Simulation summary

We ran r2SCAN on Sr2SiO4 [Fddd] and found that its stiffness coefficient c11 is 165 GPa, its stiffness coefficient c12 is 52.1 GPa, its stiffness coefficient c13 is 63.3 GPa, its stiffness coefficient c22 is 143 GPa, its stiffness coefficient c23 is 41.9 GPa and its stiffness coefficient c33 is 223 GPa.

When Pb2CoWO6 [C2/m] is calculated with r2SCAN+U, the m_e*[010] is 0.95 m_0, the electron effective mass along a direction 5° from [100] is 1.6 m_0 and the conduction-band effective mass at 5° from the normal to the (001) plane is 1.9 m_0.